Computed values

Within r2SCAN+rVV10, Ga2SnTe (space group I-42d) (at 300 K) is found to have a lattice thermal conductivity of 9.3 W/mK, an isotopically pure lattice thermal conductivity of 9.5 W/mK, a polycrystalline lattice thermal conductivity (100 nm grain size) of 4.0 W/mK, a lattice thermal diffusivity of 6.9 mm²/s, a CV per unit volume of 1.35 MJ/(m³ K) and a heat-capacity-weighted mean anharmonic linewidth relative to frequency (%) of 1.2.
Within r2SCAN with spin–orbit coupling, AgMg2InSe4 (space group Cm) (remark: The undoped crystal's own electrons and holes change the coefficient by 10 μV/K or more up to 10¹⁸ per cm³ at 600 K and up to 10¹⁹ at 900 K, and the second set's often at heavier doping and lower temperature too. Those values, of which some even have their sign reversed, hang on the gap, and on giving electrons and holes the same relaxation time. r2SCAN usually makes a gap too narrow. HSE06 gives these bands a gap of 1.15 eV) is found to have an undoped Seebeck coefficient at 600 K in the density-of-states scattering model of -489 μV/K and an undoped Seebeck coefficient at 900 K in the density-of-states scattering model of -323 μV/K.
monoclinic Ag3Sc3HfS8 (space group C2/m) was studied in r²SCAN, where its hull distance equals 39 meV atom⁻¹, its atomization energy per atom equals 4.86 eV/atom, its volumetric mass density equals 4.67 g/cc and its ΔEf with SOC equals -1.477 eV/atom.
Within r²SCAN, hexagonal La3BeSbS7 (space group P63) is found to have an average frequency weighted by the La partial VDOS of 100 cm-1, an average frequency weighted by the Be partial VDOS of 426 cm-1, an average frequency weighted by the Sb partial VDOS of 126 cm-1 and an average frequency weighted by the S partial VDOS of 210 cm-1.